Calculations on Zn2ScAlSeS4 (space group R3m) with optB86b-vdW yield a crystallographic density D_x of 3.65 g/cm³ and a signed distance to the hull of all other phases (positive above) of 99 meV/atom.
With r2SCAN+rVV10, we obtain for TlInSiF6 (space group Cmme) a crystallographic density D_x of 5.34 g/cm³, a signed distance to the hull of all other phases (positive above) of 26 meV/atom and a cohesive energy E_c of 4.47 eV/atom.
With DFT (r2SCAN), we obtain for Zr18Mo8NiSi (space group P-6m2) a formation energy per atom of -0.16 eV/atom.
With r2SCAN+U, we obtain for BaMnTaO5 (space group C2/m) a crystallographic density D_x of 7.31 g/cm³ and a signed distance to the hull of all other phases (positive above) of 46 meV/atom.
With the learned potential PET-OMATPES, at its own relaxed structure and not DFT's, we obtain for GdIn2O4 (space group Pbam) a volume after relaxation with a machine learning potential of 15.52 Å^3/atom, a formation energy from a machine learning potential at its own optimized geometries of -2.307 eV/atom and a MLIP energy above competing phases (MLIP-relaxed structures) of 120 meV/atom.
With r2SCAN+U, we obtain for lammerite (copper(II) arsenate) (space group P21/c) a formation energy per atom of -1.16 eV/atom. In experiments on Cu3(AsO4)2 (P21/c), the formation enthalpy is -1.2139 eV/atom (298 K).
Calculations on a (121)-oriented perovskite ErScO3 surface with DFT (r2SCAN) yield a surface energy per unit area of 1.44 J m-2.
With DFT (r2SCAN), we obtain for a (100)-oriented Ti4CrMnInAl surface (space group Pmm2) a surface energy per unit area of 1.83 J m-2.
With DFT (r2SCAN), we obtain for TiSnSi (space group P-1) a calculated E_gap of 0.00 eV.
With DFT (r2SCAN), we obtain for In4Si (space group R-3m) a total magnetic moment per atom of 0.00 μB/atom.
Calculations on Cu4O (space group P63/mmc) with DFT (r2SCAN) (remark: the magnetic order is undecided) yield a maximum local magnetic moment of 0.26 μ_B, a saturation magnetisation μ_0M_s of 0.00 T, a magnitude of the spin polarisation P at the Fermi energy of 0.00 % and a min(E_non-FM) − E_FM of -1 meV per magnetic atom.
With DFT (r2SCAN), we obtain for a (201)-oriented Nb4O5 surface (space group P42/nmc) a surface energy per unit area of 1.51 J m-2.
Calculations on CrS (space group P42/mmc) with DFT (r2SCAN) yield a maximum local magnetic moment of 3.31 μ_B, a saturation magnetisation μ_0M_s of 0.00 T and a min(E_non-FM) − E_FM of -28 meV per magnetic atom. Measurements on CrS (C2/c) find an ordered moment of 3.4 μB (for Cr, 77 K).
Calculations on ZrSnW2N6 (space group P-3) with r2SCAN+rVV10 yield a crystallographic density D_x of 7.93 g/cm³, a signed distance to the hull of all other phases (positive above) of 154 meV/atom and a cohesive energy E_c of 6.11 eV/atom.
With DFT (r2SCAN), we obtain for SrInO2(NO2) (space group P21/c) a formation energy per atom of -1.65 eV/atom.
Calculations on Cr6Co3NiSi2C2 (space group Pmm2) with DFT (r2SCAN) yield a volume per atom of 11.2 Å^3/atom.
Calculations on ScFe3Co2 (space group P6/mmm) with DFT (r2SCAN) yield a volume per atom of 13.7 Å^3/atom.
With hybrid DFT (HSE06), we obtain for Bi3O2SeSCl (space group I4mm) a calculated smallest direct gap of 1.28 eV.
With r2SCAN+rVV10, we obtain for FeHfNS2 (space group P321) a crystallographic density D_x of 6.61 g/cm³, a signed distance to the hull of all other phases (positive above) of 65 meV/atom and a cohesive energy E_c of 5.75 eV/atom.
With DFT (r2SCAN), we obtain for the (01-12) surface of Sc2Au4ZnAl (space group P-3m1) a surface energy per unit area of 1.45 J m-2.
Calculations on phosphorus pentaselenide (P2Se5) (space group P-1) (non-spin-polarized) with DFT (r2SCAN) yield a crystallographic density D_x of 3.41 g/cm³ and a cohesive energy E_c of 2.79 eV/atom.
Calculations on Fe2GaIrO6 (space group R3) with r2SCAN+U yield a formation energy per atom of -1.53 eV/atom.
With HSE06+D3, we obtain for sulfur (S) (space group R-3) a calculated smallest direct gap of 3.10 eV, a crystallographic density D_x of 2.38 g/cm³ and a signed distance to the hull of all other phases (positive above) of 31 meV/atom. In experiments on S (R-3), the density is 2.14 g/cm³ (epsilon rhombohedral (S6 rings)).
Calculations on RhTaMoO7 (space group P-1) with r2SCAN+rVV10 yield a volume per atom of 11.3 Å^3/atom.
Calculations on MnIn2Te3Se (space group Pmm2) with r2SCAN+rVV10 yield a volume per atom of 33.2 Å^3/atom.
Calculations on the (11-21) surface of AgGaS2 (space group P3m1) with DFT (r2SCAN) yield a surface energy per unit area of 0.30 J m-2.
With DFT (r2SCAN), we obtain for LaVMn2 (space group P4/nmm) a formation energy per atom of -0.05 eV/atom.
With DFT (r2SCAN), we obtain for KMn4As3 (space group P4/mmm) a K_0 of 34 GPa.
Calculations on TiOs3O8 (space group P2) with DFT (PBEsol) yield a modulus of rigidity of 116.4 GPa and a modulus of elasticity of 304 GPa.
With DFT (r2SCAN), we obtain for a (001)-oriented Cs3Li2InSn3 surface (space group Pnma) (remark: perhaps lowered by a distortion) a surface energy per unit area of 0.18 J m-2.
With DFT (r2SCAN), we obtain for InWN3 (space group P21) a volume per atom of 19.0 Å^3/atom.
With DFT (r2SCAN), we obtain for Sr2YPSe6 (space group I4/mcm) (remark: the magnetic order is undecided) a maximum local magnetic moment of 0.45 μ_B, a saturation magnetisation μ_0M_s of 0.00 T, a magnitude of the spin polarisation P at the Fermi energy of 0.00 % and a min(E_non-FM) − E_FM of -1 meV per magnetic atom.